Computed values

1. LuAlB$_2$O$_6$ (R$\bar{3}$), nitrogen at the oxygen position (N$_{O}$), 1/24 substitution: PBEsol total spin moment m$_s$ of the cell 1 μ_B, largest local magnetic moment (spin contribution) 0.449 μ_B
2. Cs$_2$PtIClBr$_2$ (Pm): r2SCAN+D3(BJ) highest Γ-point phonon frequency of the simulation cell 297.5 cm-1
3. MnCoB$_2$ (Pmc2$_1$), chromium at the manganese position (Cr$_{Mn}$), 12.5% Cr substitution: PBEsol average DOS within approximately ±0.4 eV of the Fermi level 0.786 states/eV per atom, spin polarisation in the vicinity of the Fermi level -17.74 %, total spin moment m$_s$ of the cell 12.97 μ_B, largest local magnetic moment (spin contribution) 1.557 μ_B
4. Hf$_2$PtSe$_4$TeS (Cm): rev-vdW-DF2 (remark: doubtful: the cell and its end members may not have kept one structure) energy of mixing ΔE$_{mix}$ (reference states: Hf$_2$PtSe$_4$Te$_2$ and Hf$_2$PtSe$_4$S$_2$, both in space group Cm) -21.55 meV per atom
5. RbTlS (P3m1), Se substituting for S, 1 in 9: r²SCAN energy of substitution -0.1 eV
6. TiSbSe$_4$ (C2/m): r2SCAN-L average DOS within approximately ±0.2 eV of the Fermi level 0.384 states/eV per atom
7. tetragonal lead titanate, erbium at the titanium position (Er$_{Ti}$), 1/8 substitution: PBEsol+SOC (remark: doubtful) total spin moment m$_s$ of the cell 3.632 μ_B, largest local magnetic moment (spin contribution) 2.881 μ_B, maximum magnitude of the site-projected orbital moment 3.796 μ_B
8. PdPtOCl2 (C2/c): MACE-MPA-0 (machine-learned potential) (remark: doubtful: it relaxed to a cell whose proportions differ from the given one's by over 8%) incompressibility 20 GPa